Computed values

| compound | space group | case | theory | remark | surface energy per unit area [J/m²] |
|---|---|---|---|---|---|
| orthorhombic AlTe$_3$ | Ibam | (310) facet | r2SCAN+D4 | perhaps lowered by a distortion | 0.1 |
| tetragonal PtCu$_2$Be$_9$ | P$\bar{4}$m2 | (111) facet | r2SCAN | - | 2.4 |
| cubic ZrNi$_4$In | F$\bar{4}$3m | (331) facet | r2SCAN | - | 2.0 |
| tetragonal Ti$_4$Re$_3$Pd | P4/mmm | (201) facet | r2SCAN | - | 2.8 |
| orthorhombic Y$_2$Hf$_4$Ga$_3$N$_3$ | Cmcm | (110) facet | r2SCAN | - | 1.8 |
| CdZn2Sn3N6 | I-4 | (114) surface | r2SCAN+rVV10 | may be polar | 2.1 |
| orthorhombic Fe3B | Pnma | (021) surface | r2SCAN | - | 2.7 |
| Na2TlVO4 | I-42m | (101) surface, another cut | r2SCAN | - | 0.3 |
| HgCdTa2O7 | Imma | (100) surface | r2SCAN | - | 1.9 |
| orthorhombic Ca$_4$SiS$_2$ | Cmcm | (130) facet | r2SCAN | - | 0.6 |
| orthorhombic TlVO$_3$ | Pbcm | (120) facet | r2SCAN+rVV10 | - | 0.4 |
| tetragonal Sc$_5$Pd$_4$Pt$_5$ZnSn$_4$ | I$\bar{4}$ | (121) facet | r2SCAN | - | 1.3 |
| AgCdZnAlS4 | I-4 | (102) surface | r2SCAN+rVV10 | - | 0.7 |
| orthorhombic Pd$_6$SiSb | Pmc2$_1$ | (310) facet | r2SCAN | - | 1.2 |
| Cr2Ta2O11 | R-3m | (0001) surface, no spin | r2SCAN+rVV10 | - | 0.2 |
| IrBi2 | P21/c | (11-1) surface | r2SCAN | - | 0.9 |